Computed values

PBE+D3(BJ) gives a substitutional Br impurity at the Se site (site 2 of 6) in ordered Mg0.5Zn0.5Se [P3m1] (1 out of 18) (remark: doubtful: it includes the strain energy of another functional's geometry) a ΔE_sub of 1.16 eV.
DFT (r2SCAN) gives a substitutional As impurity at the Ge site (site 1 of 3) in ordered Si0.5Ge0.375Sn0.125 [P3m1] (1 out of 12) a ΔE_sub of 0.53 eV.
MACE-MPA-0 (machine-learned potential) gives Au substituting for Cu in SrCu2As2 [I4/mmm] (1 in 10) a ΔE_sub of 0.12 eV.
MACE-MPA-0 (machine-learned potential) gives a substitutional Sb impurity at the Se site (site 4 of 10) in Cd8Zn3HgS2Se10 [P1] (1 out of 10) a ΔE_sub of 1.60 eV.
DFT (PBE) predicts that a substitutional B impurity at the C site in monoclinic soda ash (1 out of 8) has a ΔE_sub of -0.58 eV.
DFT (PBEsol) predicts that a substitutional Zn impurity at the Mg site in magnesium gallium aluminum oxide MgGaAlO4 [Imma] (1 out of 4) has a ΔE_sub of 2.49 eV.
DFT (PBEsol) predicts that a substitutional Sb impurity at the Ge site (site 3 of 3) in SnSi5Ge6 [P31m] (1 out of 18) (remark: doubtful: it includes the strain energy of another functional's geometry) has a ΔE_sub of 0.76 eV.
DFT (PBEsol) predicts that a substitutional In impurity at the Al site (next to 1 As and 3 P) in ordered AlP0.5As0.5 [R3m] (1 out of 14) has a ΔE_sub of 0.61 eV.
DFT (PBE) gives a substitutional Sn impurity at the Al site in In3Al3SbP2As3 [P31m] (1 out of 9) (remark: doubtful: it includes the strain energy of another functional's geometry) a ΔE_sub of 1.28 eV.
optB88-vdW gives a substitutional O impurity at the N site (next to 3 In and 3 Sc) in scandium indium nitride Sc2InN3 [P-3m1] (1 out of 12) (remark: doubtful: it includes the strain energy of another functional's geometry) a ΔE_sub of -2.63 eV.
BLYP gives a substitutional Sb impurity at the Si site in ordered Sn0.375Si0.125Ge0.5 [P-43m] (1 out of 4) (remark: doubtful: it includes the strain energy of another functional's geometry) a ΔE_sub of 0.05 eV.
DFT (LDA) predicts that In substituting for Cd in CdAl2S4 [I41/amd] (1 in 4) (remark: doubtful) has a ΔE_sub of 1.23 eV.
PET-OMat-S (machine-learned potential) predicts that a substitutional Ga impurity at the Si site in HfSiN2O [P2_1] (1 out of 6) has a ΔE_sub of 3.30 eV.
DFT (PBE) predicts that a substitutional N impurity at the O site (site 2 of 3) in ordered Zr0.25Ti0.75O2 [C222] (1 out of 24) has a ΔE_sub of 5.02 eV.
PET-OMAD-S (machine-learned potential) gives a substitutional B dopant (site 1 of 2) in dhcp aluminium (1-in-36 doping, with +2% equibiaxial strain parallel to (0001)) a ΔE_sub of 1.83 eV.
PET-OMat-S (machine-learned potential) predicts that a substitutional Ga impurity at the Zn site in ordered Mg0.75Zn0.25O [Cmmm] (1 out of 4) has a ΔE_sub of 1.49 eV.
PET-OMat-S (machine-learned potential) gives a substitutional Ru impurity at the Co site in AlCo intermetallic [P-6m2] (1 out of 18) a ΔE_sub of -0.20 eV.
PET-OMat-S+D3(BJ) (machine-learned potential) predicts that Sb substituting for Te in WMoSe3Te [P3m1] (1 in 4) has a ΔE_sub of 0.69 eV.
PBE+D3 gives a substitutional P impurity at the C site (site 1 of 2) in 4H-carborundum (1 out of 16) (remark: doubtful: it includes the strain energy of another functional's geometry) a ΔE_sub of 2.47 eV.
PET-OMat-S (machine-learned potential) predicts that a substitutional Ag impurity at the Cd site in D019 Mg0.25Cd0.75 (1 out of 18) has a ΔE_sub of -0.18 eV.
MS2 gives In substituting for Cd in KCdSb [P4/nmm] (1 in 8) (remark: doubtful: it includes the strain energy of another functional's geometry) a ΔE_sub of 0.18 eV.
DFT (PBEsol) gives a substitutional Pd impurity at the Ru site (next to 8 Ru and 4 Ta) in ordered Ta0.5Nb0.5Ru3 [P4/mmm] (1 out of 24) a ΔE_sub of -0.48 eV.
DFT (r2SCAN) gives a substitutional Ga impurity at the Sn site in ordered Sn0.25Si0.75 [P2_1/m] (1 out of 8) a ΔE_sub of -0.90 eV.
DFT (PBE) gives a substitutional Ga impurity at the Pt site in PtHgSn intermetallic [F-43m] (1 out of 8) (remark: doubtful: it includes the strain energy of another functional's geometry) a ΔE_sub of 0.56 eV.